Relaxed structures from a DFT study of a C vacancy near the interface of SiO2 on the polar faces of 4H-SiC (model 3)

They can include metastable forms and reference structures, such as a clean host or a free molecule. Learned potentials proposed many of the starting structures, and made any amorphous part.

A periodic cell (C90H8O62Si119), relaxed in r2SCAN:
279
Lattice="11.0972 0 0 -0.4268 11.089 0 -0.2774 0.1456 26.3739" pbc="T T T"
C 4.145 4.507 0.598
C 3.3 7.495 0.584
C 0.063 0.064 0.739
C 8.058 0.803 0.658
C 5.053 1.539 0.692
C 1.984 2.195 0.75
C 10.158 3.024 0.721
C 7.159 3.774 0.669
C 1.181 5.23 0.738
C 6.339 6.72 0.746
C 5.533 9.658 0.665
C 9.328 5.976 0.777
C 0.36 8.182 0.782
C 8.538 8.994 0.806
C 2.439 10.421 0.833
Si 3.739 2.764 1.232
Si 9.798 1.276 1.265
Si 6.762 2.039 1.301
Si 0.753 3.509 1.335
Si 8.875 4.253 1.31
Si 5.874 4.992 1.293
Si 2.891 5.75 1.26
Si 8.059 7.213 1.325
Si 5.039 7.953 1.289
Si 4.213 10.897 1.272
Si -0.077 6.465 1.36
Si 2.055 8.668 1.367
Si 10.258 9.457 1.397
Si 7.202 10.198 1.352
Si 1.649 0.553 1.615
C 9.759 1.289 3.192
C 6.753 2.033 3.19
C 3.746 2.775 3.163
C 0.776 3.51 3.23
C 8.882 4.247 3.207
C 5.885 4.991 3.183
C 2.911 5.742 3.172
C -0.067 6.468 3.245
C 8.05 7.224 3.209
C 5.04 7.954 3.185
C 7.197 10.18 3.221
C 4.194 10.902 3.189
C 2.067 8.675 3.254
C 10.209 9.436 3.276
C 1.641 0.552 3.407
Si 6.328 0.309 3.836
Si 8.466 2.519 3.829
Si 5.462 3.267 3.812
Si 2.486 4.018 3.833
Si 7.603 5.485 3.825
Si 4.611 6.226 3.82
Si 6.763 8.446 3.819
Si 3.77 9.182 3.848
Si 3.369 1.062 3.883
Si 0.341 1.804 3.907
Si 10.592 4.746 3.858
Si 1.64 6.955 3.87
Si 9.758 7.705 3.868
Si 0.8 9.894 3.947
Si 8.912 10.665 3.861
C 6.328 0.304 5.731
C 8.462 2.52 5.73
C 5.465 3.266 5.713
C 2.491 4.025 5.746
C 7.603 5.484 5.723
C 4.617 6.231 5.716
C 6.775 8.446 5.699
C 3.772 9.187 5.743
C 3.354 1.064 5.772
C 0.353 1.799 5.791
C 10.598 4.748 5.755
C 1.642 6.962 5.767
C 9.757 7.703 5.758
C 0.802 9.905 5.828
C 8.909 10.66 5.753
Si 6.746 2.032 6.345
Si 5.888 4.993 6.34
Si 8.044 7.211 6.346
Si 5.072 7.958 6.315
Si 7.195 10.162 6.347
Si 1.642 0.56 6.416
Si 9.743 1.296 6.382
Si 3.765 2.793 6.379
Si 0.786 3.528 6.396
Si 8.886 4.251 6.354
Si 2.923 5.752 6.395
Si -0.065 6.472 6.391
Si 2.087 8.668 6.426
Si 10.179 9.421 6.409
Si 4.195 10.909 6.376
C 6.732 2.027 8.228
C 8.885 4.251 8.237
C 5.875 4.993 8.226
C 8.058 7.21 8.228
C 5.122 7.974 8.162
C 7.202 10.162 8.233
C 1.633 0.553 8.317
C 9.742 1.29 8.259
C 3.747 2.797 8.268
C 0.788 3.53 8.289
C 2.923 5.775 8.311
C -0.063 6.477 8.284
C 2.095 8.66 8.339
C 10.183 9.419 8.301
C 4.177 10.906 8.258
Si 7.161 3.761 8.834
Si 6.356 6.717 8.82
Si 5.49 9.693 8.836
Si -0.089 0.059 8.935
Si 8.028 0.799 8.854
Si 5.008 1.552 8.876
Si 2.055 2.286 8.937
Si 10.163 3.013 8.882
Si 4.156 4.523 8.918
Si 1.209 5.26 8.938
Si 9.32 5.979 8.876
Si 3.501 7.501 8.944
Si 8.47 8.922 8.905
Si 2.481 10.384 8.944
Si 0.365 8.188 8.959
C 7.985 0.776 10.726
C 7.125 3.757 10.699
C 6.311 6.711 10.695
C 5.437 9.679 10.717
C 4.955 1.553 10.762
C 2.03 2.262 10.849
C 10.124 2.987 10.763
C 4.075 4.589 10.819
C 1.119 5.226 10.838
C 9.279 5.971 10.761
C 8.437 8.906 10.818
C 2.453 10.29 10.844
C 10.543 11.142 10.847
C 0.286 8.179 10.875
Si 4.945 7.913 11.162
Si 6.693 2.022 11.283
Si 8.847 4.239 11.317
Si 5.838 5.006 11.305
Si 9.645 1.287 11.428
Si 0.712 3.492 11.438
Si 7.994 7.161 11.412
Si 7.135 10.142 11.362
Si 4.146 10.88 11.389
Si 1.595 0.506 11.463
Si 3.719 2.819 11.497
Si -0.149 6.458 11.479
Si 10.121 9.431 11.519
Si 2.707 5.803 11.626
Si 1.97 8.524 11.618
C 6.676 1.996 13.094
C 8.866 4.252 13.143
C 5.814 4.988 13.12
C 4.905 7.864 13.121
C 7.088 10.107 13.232
C 1.567 0.571 13.343
C 0.666 3.502 13.322
C 7.968 7.109 13.331
C 4.148 10.875 13.273
C 9.57 1.289 13.352
C -0.121 6.481 13.402
C 3.751 2.778 13.478
C 2.001 8.709 13.518
C 10.105 9.452 13.481
C 2.789 5.649 13.555
Si 6.279 0.329 13.763
Si 4.575 6.135 13.848
Si 6.652 8.344 13.752
Si 3.321 1.012 13.933
Si 0.194 1.776 13.856
Si 8.242 2.648 13.864
Si 5.608 3.3 13.894
Si 10.471 4.751 13.91
Si 7.489 5.267 13.879
Si 3.789 9.148 13.936
Si 9.645 7.68 14.016
Si 8.726 10.647 13.986
Si 2.335 3.887 14.104
Si 1.573 6.982 14.12
Si 0.743 9.989 14.11
C 7.122 3.729 15.112
O 6.407 0.548 15.38
O 6.601 8.238 15.379
O 0.035 1.817 15.47
O 10.205 4.837 15.548
O 4.857 5.975 15.458
H 9.605 7.646 15.498
O 3.372 0.82 15.557
O 4.164 9.106 15.566
O 8.411 10.652 15.62
O 1.982 3.585 15.73
O 1.628 7.177 15.757
O 0.938 10.241 15.755
H 7.125 3.722 16.197
Si 7.069 11.085 16.44
Si 5.496 8.728 16.455
Si 2.351 0.147 16.618
Si 0.934 2.596 16.557
Si 10.482 4.851 17.141
Si 4.702 6.042 17.056
O 6.261 9.92 17.246
Si 1.827 6.702 17.289
O 1.644 1.409 17.377
O 7.881 1.173 17.458
O -0.108 3.362 17.531
O 3.17 5.845 17.464
O 5.188 7.531 17.497
O 0.605 5.756 17.617
O 5.509 4.859 17.783
O 2.707 10.509 17.818
O 9.294 5.509 18.031
O 1.827 7.799 18.476
Si 7.593 1.651 18.953
O 7.033 3.166 18.992
Si 5.724 4.095 19.191
O 10.496 7.651 19.441
Si 2.581 10.521 19.433
Si 9.618 6.27 19.456
O 4.466 3.165 19.616
O 6.524 0.667 19.689
O 8.991 1.594 19.77
Si 0.899 8.208 19.752
O 3.837 9.61 19.92
O 1.158 9.818 19.851
O 8.174 6.679 20.035
O 3.07 0.93 20.065
O 5.982 5.207 20.334
O 10.42 5.166 20.351
O 5.87 7.859 20.52
Si 3.852 2.177 20.757
Si 6.764 6.543 20.797
Si 4.773 8.929 21.048
O 1.327 7.626 21.214
Si 6.281 0.593 21.304
Si 9.058 1.681 21.378
O 5.034 1.547 21.672
O 2.927 3.052 21.748
O 9.416 3.18 21.818
Si 10.359 4.486 21.815
O 5.579 10.154 21.762
O 10.145 0.662 21.99
O 7.614 1.22 21.98
O 2.79 5.701 22.095
O 3.801 8.132 22.052
Si 2.46 7.276 22.317
O 0.697 4.135 22.446
O 7.094 6.373 22.378
Si 2.3 4.252 22.625
O 9.643 5.558 22.766
O 8.771 9.646 23.248
Si 8.261 6.002 23.425
Si 9.529 11.068 23.436
O 2.023 7.598 23.881
O -0.098 11.041 24.105
O 2.723 4.19 24.205
O 8.686 7.287 24.288
Si 8.086 8.752 24.412
O 9.054 0.842 24.454
O 7.786 4.926 24.505
O 6.479 8.634 24.515
O 5.297 4.133 24.603
O 7.169 2.443 24.651
O 4.098 6.41 24.749
O 3.985 9.116 24.679
O 5.982 11.117 24.657
Si 3.935 4.827 25.102
Si 3.192 7.738 25.053
Si 7.617 1.005 25.179
Si 6.777 3.885 25.192
Si 5.409 9.687 25.183
Si 0.849 0.405 25.558
O 1.391 1.979 25.702
O 8.579 9.443 25.781
O 1.771 10.558 25.781
H 4.78 1.67 25.967
H 9.919 3.195 25.997
H 0.85 5.366 26.013
H 6.077 6.863 26.024
H 9.093 6.132 26.062
H 0.083 8.338 26.058

A periodic cell (C90H8O62Si119, charge +1, net moment 1 μB), relaxed in r2SCAN:
279
Lattice="11.0972 0 0 -0.4268 11.089 0 -0.2774 0.1456 26.3739" pbc="T T T"
C 4.135 4.508 0.594
C 3.287 7.497 0.582
C 0.051 0.065 0.738
C 8.045 0.802 0.658
C 5.042 1.539 0.688
C 1.972 2.196 0.744
C 10.144 3.025 0.719
C 7.148 3.776 0.666
C 1.168 5.232 0.735
C 6.325 6.721 0.746
C 5.521 9.659 0.664
C 9.313 5.978 0.779
C 0.346 8.184 0.781
C 8.523 8.995 0.807
C 2.427 10.423 0.832
Si 3.728 2.766 1.222
Si 9.785 1.276 1.259
Si 6.751 2.04 1.294
Si 0.74 3.51 1.325
Si 8.862 4.254 1.306
Si 5.862 4.993 1.287
Si 2.879 5.751 1.251
Si 8.044 7.215 1.323
Si 5.025 7.954 1.284
Si 4.202 10.898 1.266
Si -0.091 6.467 1.353
Si 2.042 8.669 1.36
Si 10.243 9.459 1.391
Si 7.187 10.198 1.35
Si 1.637 0.556 1.61
C 9.744 1.289 3.192
C 6.74 2.034 3.189
C 3.735 2.774 3.158
C 0.761 3.511 3.225
C 8.869 4.248 3.206
C 5.873 4.992 3.183
C 2.898 5.742 3.17
C -0.082 6.47 3.243
C 8.034 7.226 3.214
C 5.025 7.954 3.186
C 7.181 10.178 3.226
C 4.182 10.902 3.188
C 2.053 8.677 3.253
C 10.193 9.437 3.275
C 1.628 0.554 3.405
Si 6.315 0.31 3.832
Si 8.453 2.52 3.823
Si 5.45 3.267 3.805
Si 2.472 4.015 3.818
Si 10.578 4.747 3.849
Si 7.59 5.486 3.82
Si 4.598 6.226 3.812
Si 6.745 8.446 3.821
Si 3.757 9.183 3.841
Si 3.357 1.062 3.873
Si 0.325 1.805 3.897
Si 1.625 6.955 3.858
Si 9.742 7.707 3.863
Si 0.783 9.897 3.935
Si 8.896 10.665 3.857
C 6.315 0.305 5.732
C 8.45 2.522 5.73
C 5.454 3.267 5.712
C 2.477 4.018 5.737
C 7.591 5.486 5.725
C 4.603 6.23 5.717
C 6.752 8.443 5.715
C 3.757 9.188 5.744
C 3.342 1.061 5.768
C 0.337 1.8 5.786
C 10.585 4.749 5.752
C 1.627 6.962 5.762
C 9.739 7.705 5.761
C 0.781 9.91 5.82
C 8.89 10.66 5.756
Si 6.735 2.033 6.339
Si 8.875 4.252 6.348
Si 5.878 4.992 6.334
Si 8.027 7.21 6.348
Si 5.047 7.954 6.319
Si 1.627 0.565 6.401
Si 9.728 1.296 6.376
Si 3.755 2.789 6.365
Si 0.771 3.527 6.383
Si 2.906 5.742 6.365
Si -0.082 6.473 6.38
Si 2.064 8.676 6.396
Si 10.16 9.424 6.402
Si 7.177 10.163 6.35
Si 4.184 10.91 6.369
C 6.726 2.029 8.229
C 8.878 4.255 8.237
C 5.868 4.994 8.229
C 8.035 7.211 8.239
C 5.078 7.964 8.199
C 7.18 10.157 8.245
C 1.618 0.56 8.307
C 9.729 1.291 8.259
C 3.74 2.792 8.259
C 0.775 3.529 8.282
C 2.903 5.754 8.292
C -0.077 6.481 8.282
C 2.064 8.678 8.318
C 10.165 9.424 8.301
C 4.17 10.907 8.259
Si 7.16 3.761 8.831
Si 6.333 6.716 8.835
Si 3.409 7.481 8.846
Si 10.997 0.064 8.929
Si 8.018 0.797 8.855
Si 5.007 1.553 8.869
Si 2.047 2.291 8.924
Si 10.154 3.014 8.876
Si 4.158 4.509 8.896
Si 1.192 5.255 8.92
Si 9.307 5.983 8.875
Si 0.344 8.195 8.942
Si 8.456 8.923 8.908
Si 5.468 9.686 8.851
Si 2.47 10.407 8.921
C 7.987 0.774 10.73
C 7.141 3.761 10.7
C 6.293 6.715 10.716
C 5.424 9.665 10.739
C 10.973 0.063 10.845
C 4.973 1.552 10.76
C 2.035 2.281 10.841
C 10.134 2.996 10.76
C 4.111 4.544 10.801
C 1.15 5.248 10.828
C 9.294 5.984 10.766
C 8.445 8.907 10.827
C 2.455 10.358 10.825
C 0.324 8.192 10.868
Si 6.706 2.027 11.288
Si 8.86 4.247 11.318
Si 5.858 4.993 11.314
Si 5 7.929 11.301
Si 9.65 1.295 11.431
Si 0.719 3.502 11.434
Si 8.005 7.167 11.432
Si 7.144 10.144 11.379
Si 4.158 10.901 11.398
Si 1.588 0.547 11.46
Si 3.735 2.794 11.494
Si -0.124 6.472 11.484
Si 10.13 9.445 11.526
Si 2.786 5.668 11.597
Si 1.965 8.693 11.586
C 6.692 2.003 13.098
C 8.88 4.259 13.142
C 5.831 4.992 13.127
C 4.951 7.877 13.192
C 7.107 10.113 13.248
C 1.581 0.586 13.338
C 0.682 3.515 13.314
C 4.165 10.887 13.278
C 9.585 1.299 13.354
C -0.098 6.489 13.399
C 7.99 7.115 13.351
C 3.767 2.784 13.472
C 2.824 5.661 13.511
C 2.04 8.72 13.477
C 10.125 9.461 13.484
Si 6.298 0.34 13.777
Si 6.694 8.357 13.805
Si 3.335 1.023 13.938
Si 0.207 1.791 13.86
Si 8.258 2.657 13.869
Si 5.626 3.304 13.904
Si 10.483 4.759 13.911
Si 7.509 5.269 13.891
Si 4.605 6.137 13.871
Si 9.672 7.687 14.026
Si 3.82 9.168 13.962
Si 8.744 10.661 14.001
Si 2.352 3.89 14.095
Si 1.601 6.991 14.089
Si 0.762 10.005 14.104
C 7.14 3.734 15.119
O 6.424 0.557 15.39
O 6.632 8.246 15.424
O 0.052 1.842 15.47
O 10.195 4.835 15.538
O 4.857 5.967 15.474
H 9.644 7.655 15.507
O 3.39 0.833 15.557
O 4.187 9.131 15.585
O 8.426 10.665 15.629
O 2.006 3.603 15.716
O 1.701 7.198 15.716
O 0.974 10.242 15.741
H 7.145 3.727 16.204
Si 5.512 8.742 16.488
Si 7.085 11.101 16.459
Si 2.374 0.157 16.623
Si 0.957 2.618 16.558
Si 10.483 4.87 17.134
Si 4.704 6.046 17.079
Si 1.842 6.732 17.267
O 6.274 9.94 17.266
O 1.661 1.423 17.367
O 7.897 1.195 17.464
O -0.073 3.394 17.53
O 0.596 5.81 17.549
O 3.167 5.853 17.469
O 5.187 7.538 17.51
O 5.513 4.864 17.795
O 2.721 10.518 17.82
O 9.298 5.513 18.03
O 1.826 7.829 18.447
Si 7.603 1.665 18.965
O 7.041 3.179 18.997
Si 5.729 4.099 19.207
O 10.502 7.653 19.429
Si 2.586 10.527 19.439
Si 9.618 6.276 19.46
O 4.471 3.168 19.619
O 6.532 0.677 19.69
Si 0.903 8.218 19.74
O 9.001 1.608 19.777
O 1.159 9.828 19.842
O 3.841 9.614 19.921
O 8.173 6.684 20.031
O 3.072 0.938 20.063
O 5.984 5.213 20.345
O 10.422 5.169 20.347
O 5.872 7.865 20.517
Si 3.854 2.181 20.762
Si 6.766 6.552 20.803
Si 4.778 8.934 21.052
O 1.342 7.626 21.191
Si 6.286 0.599 21.306
Si 9.061 1.692 21.386
O 5.035 1.548 21.674
O 2.928 3.055 21.75
O 9.414 3.192 21.827
Si 10.361 4.495 21.816
O 5.585 10.159 21.762
O 10.143 0.666 21.995
O 7.615 1.229 21.982
O 2.794 5.704 22.093
O 3.806 8.136 22.055
Si 2.463 7.278 22.308
O 0.698 4.141 22.443
O 7.099 6.386 22.383
Si 2.3 4.256 22.623
O 9.649 5.576 22.762
O 8.755 9.646 23.249
Si 8.265 6.006 23.427
Si 9.518 11.066 23.436
O 2.016 7.601 23.87
O -0.11 11.03 24.106
O 2.717 4.193 24.205
O 8.68 7.287 24.303
Si 8.074 8.751 24.413
O 9.048 0.842 24.458
O 7.794 4.919 24.499
O 6.467 8.629 24.518
O 5.295 4.147 24.599
O 7.153 2.44 24.653
O 3.971 9.122 24.68
O 5.973 11.115 24.656
O 4.09 6.417 24.751
Si 3.179 7.742 25.045
Si 3.929 4.833 25.096
Si 7.608 1.003 25.176
Si 6.774 3.888 25.185
Si 5.398 9.686 25.179
Si 0.838 0.404 25.553
O 1.378 1.978 25.699
O 8.562 9.448 25.783
O 1.76 10.558 25.782
H 4.771 1.669 25.963
H 9.902 3.195 25.994
H 0.836 5.37 26.009
H 6.065 6.865 26.025
H 9.074 6.137 26.064
H 0.069 8.341 26.056

A periodic cell (C90H8O62Si119, charge +2), relaxed in r2SCAN:
279
Lattice="11.0972 0 0 -0.4268 11.089 0 -0.2774 0.1456 26.3739" pbc="T T T"
C 4.126 4.499 0.592
C 3.275 7.488 0.58
C 0.041 0.056 0.738
C 8.035 0.791 0.659
C 5.032 1.529 0.686
C 1.961 2.186 0.741
C 10.131 3.015 0.717
C 7.138 3.767 0.665
C 1.156 5.224 0.732
C 6.314 6.712 0.748
C 5.51 9.649 0.665
C 9.299 5.97 0.782
C 0.334 8.176 0.78
C 8.511 8.985 0.808
C 2.417 10.414 0.833
Si 3.718 2.756 1.213
Si 2.869 5.742 1.242
Si 9.773 1.265 1.254
Si 6.741 2.03 1.288
Si 0.728 3.5 1.317
Si 8.85 4.244 1.301
Si 5.852 4.983 1.282
Si -0.103 6.459 1.347
Si 8.031 7.207 1.323
Si 5.013 7.945 1.278
Si 7.175 10.188 1.349
Si 4.192 10.888 1.261
Si 2.031 8.66 1.354
Si 10.23 9.45 1.386
Si 1.625 0.547 1.606
C 9.732 1.278 3.192
C 6.729 2.024 3.188
C 3.725 2.763 3.155
C 0.749 3.5 3.221
C 8.857 4.238 3.206
C 5.862 4.981 3.183
C 2.886 5.731 3.168
C -0.096 6.461 3.242
C 8.019 7.218 3.22
C 5.013 7.943 3.188
C 7.168 10.166 3.232
C 4.171 10.892 3.189
C 2.041 8.668 3.253
C 10.179 9.427 3.276
C 1.616 0.545 3.404
Si 6.304 0.301 3.829
Si 8.441 2.51 3.819
Si 5.44 3.256 3.799
Si 2.46 4.002 3.805
Si 10.566 4.737 3.842
Si 7.579 5.476 3.817
Si 4.587 6.215 3.803
Si 1.611 6.944 3.846
Si 6.728 8.435 3.823
Si 3.746 9.174 3.834
Si 3.346 1.051 3.866
Si 0.312 1.795 3.89
Si 9.728 7.698 3.86
Si 0.769 9.888 3.925
Si 8.882 10.655 3.855
C 6.304 0.296 5.735
C 8.439 2.513 5.73
C 5.445 3.256 5.712
C 2.464 4 5.729
C 10.574 4.74 5.749
C 7.58 5.476 5.726
C 4.591 6.217 5.719
C 6.73 8.43 5.734
C 3.744 9.177 5.747
C 3.331 1.048 5.766
C 0.323 1.789 5.782
C 1.612 6.951 5.757
C 9.723 7.696 5.764
C 0.763 9.903 5.817
C 8.873 10.649 5.76
Si 6.728 2.024 6.336
Si 8.865 4.242 6.343
Si 5.872 4.98 6.329
Si 2.89 5.72 6.332
Si 5.024 7.939 6.319
Si 1.614 0.559 6.391
Si 9.715 1.287 6.372
Si 3.747 2.775 6.354
Si 0.757 3.515 6.372
Si -0.098 6.463 6.372
Si 8.013 7.198 6.351
Si 2.044 8.671 6.367
Si 10.143 9.415 6.399
Si 7.161 10.154 6.355
Si 4.176 10.902 6.364
C 6.722 2.019 8.23
C 8.873 4.248 8.237
C 5.865 4.984 8.231
C 8.016 7.202 8.249
C 1.607 0.555 8.299
C 9.718 1.281 8.26
C 3.734 2.777 8.251
C 0.765 3.517 8.277
C 2.885 5.723 8.276
C -0.09 6.475 8.28
C 5.031 7.94 8.252
C 2.037 8.679 8.312
C 10.149 9.418 8.304
C 7.16 10.141 8.256
C 4.164 10.896 8.262
Si 3.328 7.446 8.725
Si 7.16 3.75 8.83
Si 10.988 0.059 8.927
Si 8.01 0.785 8.858
Si 5.008 1.544 8.865
Si 2.041 2.285 8.914
Si 10.146 3.004 8.872
Si 4.165 4.484 8.877
Si 1.171 5.239 8.905
Si 9.297 5.975 8.877
Si 6.32 6.7 8.851
Si 0.32 8.19 8.936
Si 8.445 8.915 8.913
Si 5.45 9.675 8.868
Si 2.463 10.417 8.907
C 7.993 0.767 10.737
C 7.155 3.754 10.7
C 6.295 6.709 10.736
C 10.977 0.064 10.846
C 4.989 1.542 10.758
C 2.042 2.289 10.833
C 10.144 2.996 10.758
C 4.143 4.507 10.781
C 1.177 5.261 10.816
C 9.308 5.983 10.771
C 8.452 8.901 10.837
C 5.42 9.647 10.759
C 2.46 10.4 10.811
C 0.344 8.196 10.866
Si 6.718 2.023 11.294
Si 8.871 4.244 11.32
Si 5.88 4.976 11.323
Si 9.657 1.294 11.438
Si 0.727 3.503 11.429
Si 5.077 7.937 11.409
Si 7.157 10.14 11.398
Si 4.169 10.906 11.407
Si 1.585 0.569 11.458
Si 3.75 2.769 11.489
Si -0.106 6.475 11.491
Si 8.023 7.163 11.452
Si 10.135 9.451 11.535
Si 2.839 5.585 11.552
Si 1.956 8.788 11.566
C 6.705 2.002 13.103
C 8.892 4.256 13.14
C 5.848 4.989 13.133
C 1.594 0.594 13.334
C 0.696 3.522 13.303
C 4.989 7.879 13.252
C 7.124 10.111 13.266
C 4.18 10.891 13.281
C 9.6 1.301 13.362
C 2.855 5.682 13.446
C -0.077 6.489 13.402
C 8.011 7.113 13.371
C 2.07 8.724 13.44
C 3.782 2.786 13.461
C 10.142 9.463 13.491
Si 6.315 0.341 13.791
Si 3.35 1.028 13.94
Si 0.221 1.799 13.865
Si 8.272 2.657 13.877
Si 5.643 3.302 13.912
Si 10.491 4.756 13.913
Si 7.527 5.264 13.903
Si 4.629 6.132 13.884
Si 6.731 8.359 13.852
Si 9.698 7.687 14.04
Si 3.843 9.179 13.981
Si 8.761 10.666 14.018
Si 2.368 3.893 14.073
Si 1.629 6.998 14.063
Si 0.778 10.015 14.1
C 7.153 3.732 15.125
O 6.438 0.556 15.4
O 0.076 1.871 15.472
O 10.17 4.811 15.529
O 4.837 5.94 15.484
H 9.679 7.656 15.52
O 6.655 8.236 15.466
O 3.413 0.842 15.554
O 4.206 9.149 15.597
O 8.438 10.665 15.641
O 2.037 3.63 15.691
O 1.795 7.217 15.678
O 1.009 10.245 15.728
H 7.159 3.724 16.211
Si 5.519 8.742 16.516
Si 7.097 11.103 16.479
Si 2.399 0.167 16.627
Si 0.994 2.646 16.555
Si 10.481 4.886 17.123
Si 4.691 6.031 17.095
Si 1.857 6.755 17.244
O 6.282 9.943 17.284
O 1.693 1.443 17.353
O 0.56 5.892 17.448
O 7.909 1.2 17.472
O -0.012 3.438 17.532
O 3.151 5.838 17.478
O 5.167 7.53 17.514
O 5.509 4.855 17.8
O 2.734 10.522 17.821
O 9.3 5.499 18.037
O 1.834 7.843 18.428
Si 7.608 1.668 18.977
O 7.045 3.18 18.999
Si 5.73 4.095 19.218
O 10.511 7.644 19.418
Si 2.592 10.525 19.446
Si 9.62 6.272 19.466
O 4.472 3.163 19.625
O 6.537 0.676 19.694
Si 0.908 8.217 19.73
O 9.007 1.613 19.784
O 1.161 9.827 19.832
O 3.843 9.607 19.922
O 8.176 6.683 20.033
O 3.074 0.935 20.063
O 5.984 5.214 20.348
O 10.427 5.165 20.348
O 5.877 7.865 20.516
Si 3.855 2.176 20.769
Si 6.769 6.551 20.808
Si 4.782 8.93 21.055
O 1.356 7.618 21.173
Si 6.288 0.596 21.311
Si 9.063 1.692 21.394
O 5.037 1.543 21.679
O 2.926 3.047 21.754
O 9.413 3.192 21.836
Si 10.361 4.493 21.82
O 5.587 10.155 21.765
O 10.142 0.661 22
O 7.616 1.228 21.988
O 2.798 5.696 22.093
O 3.811 8.129 22.058
Si 2.467 7.271 22.301
O 0.697 4.137 22.446
O 7.101 6.384 22.387
Si 2.298 4.25 22.622
O 9.652 5.58 22.762
O 8.742 9.638 23.25
Si 8.267 6 23.43
Si 9.51 11.055 23.435
O 2.01 7.593 23.862
O -0.118 11.01 24.108
O 2.712 4.187 24.207
O 8.674 7.278 24.316
Si 8.064 8.741 24.414
O 9.044 0.832 24.463
O 7.798 4.906 24.498
O 6.457 8.616 24.522
O 5.293 4.145 24.598
O 7.144 2.429 24.656
O 3.96 9.119 24.682
O 5.966 11.105 24.656
O 4.085 6.413 24.755
Si 3.17 7.736 25.037
Si 3.925 4.828 25.091
Si 7.602 0.992 25.173
Si 6.77 3.881 25.179
Si 5.389 9.677 25.175
Si 0.829 0.392 25.548
O 1.367 1.967 25.698
O 8.548 9.442 25.786
O 1.751 10.548 25.785
H 4.762 1.657 25.96
H 9.888 3.184 25.992
H 0.824 5.362 26.007
H 6.056 6.858 26.026
H 9.055 6.132 26.066
H 0.057 8.332 26.055
